Simulation summary

Crystal	System	Method	Remark	Bader charge of the Zn atom [e]	Total Bader charge of the ligands [e]	Outward displacement of the Zn atom [Å]	Length of the Zn atom's shortest bond to the surface [Å]	Number of the Zn atom's remaining bonds to the surface
ZnF$_{2}$(110)	top Zn atom (originally bonded to 5 F) carrying 2 acnac (the surface has 2 F fewer; acnac = 4-iminopent-2-en-2-olate), 1.65 nm² cell	r²SCAN+rVV10	a state may be metastable	1.50	-1.12	0.18	2.00	4